Q: What does DFT-r2SCAN give for Y6CO2N2 (C2/m)?
A: The average QTAIM atomic volume of Y is 15.3 Å3, the average QTAIM atomic volume of C is 19.4 Å3, the average QTAIM atomic volume of O is 14.3 Å3 and the average QTAIM atomic volume of N is 16.5 Å3.

Task: estimate the r2SCAN+rVV10 result for C₁₈H₁₆BrNO₂ (P-1).
Answer: average QTAIM atomic volume of C 10.4 Å3, average QTAIM atomic volume of H 5.8 Å3, average QTAIM atomic volume of O 16.9 Å3, average QTAIM atomic volume of N 12.8 Å3 and average QTAIM atomic volume of Br 36.3 Å3

Task: estimate the DFT-r2SCAN result for MgTiIrPt (I-4m2).
Answer: average QTAIM atomic volume of Mg 4.8 Å3, average QTAIM atomic volume of Ti 9.2 Å3, average QTAIM atomic volume of Ir 23.2 Å3 and average QTAIM atomic volume of Pt 22.8 Å3

Q: What does DFT-r2SCAN give for theta-CuGa2 (P4/mmm)?
A: The average QTAIM atomic volume of Cu is 13.0 Å3 and the average QTAIM atomic volume of Ga is 16.3 Å3.

Q: What does r2SCAN+U give for Sc2Cr2O7 (C2/m)?
A: The average QTAIM atomic volume of Sc is 8.8 Å3, the average QTAIM atomic volume of Cr is 7.6 Å3 and the average QTAIM atomic volume of O is 15.0 Å3.

Q: What does DFT-r2SCAN give for La₆PdAu₂N (P2₁/c)?
A: The average QTAIM atomic volume of La is 26.9 Å3, the average QTAIM atomic volume of Pd is 30.8 Å3, the average QTAIM atomic volume of Au is 37.8 Å3 and the average QTAIM atomic volume of N is 15.8 Å3.

Task: estimate the DFT-r2SCAN result for YPd₆Cu (P4/mmm).
Answer: average QTAIM atomic volume of Y 12.9 Å3, average QTAIM atomic volume of Pd 16.9 Å3 and average QTAIM atomic volume of Cu 11.6 Å3

Q: What does DFT-r2SCAN give for Ca2Mg3Au2In (Cm)?
A: The average QTAIM atomic volume of Ca is 15.6 Å3, the average QTAIM atomic volume of Mg is 12.5 Å3, the average QTAIM atomic volume of Au is 43.3 Å3 and the average QTAIM atomic volume of In is 34.4 Å3.

Task: estimate the r2SCAN+rVV10 result for C14H12N2O3 (Cc).
Answer: average QTAIM atomic volume of C 9.6 Å3, average QTAIM atomic volume of H 5.8 Å3, average QTAIM atomic volume of O 16.1 Å3 and average QTAIM atomic volume of N 14.0 Å3

Q: What does DFT-r2SCAN give for Sr₂CaCu₂ (P4/mbm)?
A: The average QTAIM atomic volume of Sr is 23.8 Å3, the average QTAIM atomic volume of Ca is 28.9 Å3 and the average QTAIM atomic volume of Cu is 37.0 Å3.

Q: What does DFT-r2SCAN give for Au₄Be₃ (I4/mmm)?
A: The average QTAIM atomic volume of Au is 21.8 Å3 and the average QTAIM atomic volume of Be is 2.4 Å3.

Task: estimate the DFT-r2SCAN result for Pd15InSn4 (P4/mmm).
Answer: average QTAIM atomic volume of Pd 16.2 Å3, average QTAIM atomic volume of In 14.7 Å3 and average QTAIM atomic volume of Sn 15.5 Å3

Q: What does DFT-r2SCAN give for Sc₃Mo₃Ru₁₀B₄ (Amm2)?
A: The average QTAIM atomic volume of Sc is 9.8 Å3, the average QTAIM atomic volume of Mo is 13.4 Å3, the average QTAIM atomic volume of Ru is 16.3 Å3 and the average QTAIM atomic volume of B is 7.7 Å3.

Task: estimate the r2SCAN+rVV10 result for InSn₂Sb (I-42d).
Answer: average QTAIM atomic volume of In 31.3 Å3, average QTAIM atomic volume of Sn 34.9 Å3 and average QTAIM atomic volume of Sb 39.8 Å3

Task: estimate the DFT-r2SCAN result for Sr₂Ir₄GeAs₃ (P-4m2).
Answer: average QTAIM atomic volume of Sr 16.7 Å3, average QTAIM atomic volume of Ir 21.7 Å3, average QTAIM atomic volume of Ge 14.7 Å3 and average QTAIM atomic volume of As 17.2 Å3

Task: estimate the r2SCAN+rVV10 result for C13H9BrF5N (Pc).
Answer: average QTAIM atomic volume of C 10.0 Å3, average QTAIM atomic volume of H 5.6 Å3, average QTAIM atomic volume of N 10.8 Å3, average QTAIM atomic volume of Br 42.6 Å3 and average QTAIM atomic volume of F 15.4 Å3